Simulation summary

1. the reaction cyclo[C(CH3)CCCHCH(O)]* → cyclo[C(CH2)CCCHCH(O)]* + H* on Ir(100): r2SCAN+rVV10//rev-vdW-DF2 (remark: not checked against measurements) surface reaction energy ΔE, each adsorbate in its own cell -0.13 eV